Computed values

Compound  Symmetry  System  Method  Remark  net spin magnetization integrated over the cell [μ_B]  Largest local spin magnetic moment μ<sub>spin</sub> [μ_B]
Bi<sub>2</sub>O<sub>6</sub>PbZr  No. 146  neutral bismuth monovacancy (V<sub>Bi</sub>) (site 1 of 2), 30-atom supercell  WC  doubtful  0.000  0.000
Al<sub>2</sub>F<sub>9</sub>Ga  No. 65  oxygen substituting for fluorine (O<sub>F</sub>) (site 4 of 4), sublattice concentration 1/18  GGA-PBE  -  1  0.509
Mo<sub>3</sub>S<sub>3</sub>Se<sub>7</sub>W<sub>2</sub>  No. 8  neutral tungsten monovacancy (V<sub>W</sub>) (next to 3 S and 3 Se), 30-atom supercell  GGA-PBEsol  -  0.000  0.000
rock-salt AgCl  Fm-3m  neutral Ag vacancy, 32-atom cell  GGA-PBE  doubtful  0.216  0.025
Sn3Ge3N8  R3  neutral N vacancy (next to 3 Ge), 28-atom cell  RPBE  doubtful  0.006  0.000
In2AlN3  P3m1  neutral N vacancy (next to 3 Al and 1 In), 24-atom cell  GGA-PBEsol  doubtful  0.189  0.008
Al<sub>2</sub>MnO<sub>4</sub> spinel  -  neutral manganese monovacancy (V<sub>Mn</sub>), 28-atom supercell  r²SCAN  -  5.015  3.690
alpha-B<sub>3</sub>BiO<sub>6</sub>  -  neutral boron monovacancy (V<sub>B</sub>) (4-fold site), 30-atom supercell  r²SCAN  -  3  0.703
Al<sub>10</sub>MoNb  No. 148  manganese substituting for molybdenum (Mn<sub>Mo</sub>), sublattice concentration 1/4  r2SCAN+rVV10  doubtful  1.901  2.816
ilmenite-type GeO<sub>3</sub>Zn  -  gallium substituting for germanium (Ga<sub>Ge</sub>), 25% Ga-doped  PBE+D3(BJ)  -  1  0.146
FeNiSb  No. 160  silver substituting for nickel (Ag<sub>Ni</sub>), sublattice concentration 1/8  GGA-PBEsol  doubtful  0.018  2.946
Cl<sub>5</sub>Pa  No. 15  hafnium substituting for protactinium (Hf<sub>Pa</sub>), 25% Hf-doped  r2SCAN+D3(BJ)-ATM  -  1  0.403